Calculated properties

## As3 La1 Zn3 (No. 176)
DFT-HSE06 results
calculated minimum direct energy gap: 1.17 eV
calculated band-gap energy (incl. SOC): 0.84 eV

## Ba3P2S8 (P-3m1)
r2SCAN+rVV10 results
calculated minimum direct energy gap: 2.28 eV

## Cr2 S2 Se1 (No. 71)
DFT-HSE06 results
calculated minimum direct energy gap: 1.44 eV

## SnS (P212121)
DFT-HSE06 results
calculated minimum direct energy gap: 1.87 eV
calculated band-gap energy (incl. SOC): 1.71 eV
calculated direct band gap with SOC: 1.80 eV
expt.: SnS (orthorhombic distorted rocksalt): band gap 1.1 eV; SnS (orthorhombic, Pnma): smallest direct gap 1.3 eV (approximate)

## C₄H₁₃Cl₂N₅O₂ (No. 15)
DFT-HSE06 results
calculated minimum direct energy gap: 4.88 eV
calculated band-gap energy (incl. SOC): 4.78 eV

## As1 H1 Na2 Sr1 (No. 123)
DFT-r2SCAN results
calculated minimum direct energy gap: 1.83 eV

## Cs3TlTh2Te6 (C2/m)
r2SCAN+rVV10 results
calculated minimum direct energy gap: 1.32 eV
calculated band-gap energy (incl. SOC): 1.00 eV

## B3 Bi1 S6 (No. 1)
DFT-r2SCAN results
calculated minimum direct energy gap: 1.52 eV
calculated band-gap energy (incl. SOC): 0.89 eV